Simulation summary

compound; symmetry; system; method; Seebeck coefficient without doping at 900 K, with scattering in proportion to the density of states [μV/K]
MoTe₂; R3m, no. 160; temperature: 900, bands: hse06; Boltzmann transport with scattering in proportion to the density of states (r2SCAN's bands fitted to HSE06's, with spin-orbit coupling); -369
CdGa₄Sb₄S; R3m, no. 160; temperature: 900, bands: hse06; Boltzmann transport with scattering in proportion to the density of states (r2SCAN's bands fitted to HSE06's, with spin-orbit coupling); -275
Sr₂Cu₂ZrS₅; C2/m, no. 12; temperature: 900, bands: hse06; Boltzmann transport with scattering in proportion to the density of states (r2SCAN's bands fitted to HSE06's, with spin-orbit coupling); -304